First-principles data

* Ba2PdGa2, (001) film, about 11 Å thick (on the ordered crystal's own axes): PBEsol D(E) averaged from about 0.2 eV below to about 0.2 eV above EF 0.794 states/eV per atom
* La5Ga2(001) (C2/c), 8.7 Å thin film: mBEEF (remark: doubtful: the cells may differ in a second way, such as a distortion that only some of them made, so their differences needn't come from the stated change) D(E) averaged from about 0.2 eV below to about 0.2 eV above EF 1.170 states/eV per atom
* Hf2TaSSe5 (Cm), 2D slab, 1 ML: BEEF-vdW D(E) averaged from about 0.2 eV below to about 0.2 eV above EF 0.332 states/eV per atom
* PdAu4In, (100)-oriented film, ~9 Å thick, indexed on the ordered crystal's axes: MGGAC (remark: doubtful) D(E) averaged from about 0.2 eV below to about 0.2 eV above EF 0.505 states/eV per atom